DFT results

| compound | case | functional | remark | shift on doping of the lowest level into which the conduction band edge splits [eV] | spectral weight of the lowest level into which the conduction band edge splits [%] | shift on doping of the second-lowest level into which the conduction band edge splits [eV] | spectral weight of the second-lowest level into which the conduction band edge splits [%] |
|---|---|---|---|---|---|---|---|
| cubic SrTiO$_{3}$ (Pm-3m) containing 6.2×10²⁰ cm⁻³ substitutional Zr on Ti sites (3.7% site fraction) | without spin-orbit coupling, periodic arrangement of neutral dopant atoms, undoped bulk r2SCAN cell dimensions | TASK on r2SCAN geometries | not checked against measurements; forms that distort the whole host were lower | 0.022 | 88 | 0.221 | 11 |